Y3Al2S6 (space group C2/m) by DFT (r2SCAN) => mean distance from Al to its 6 nearest neighbours 2.471 Å, mean distance from Y to its 6 nearest neighbours 2.760 Å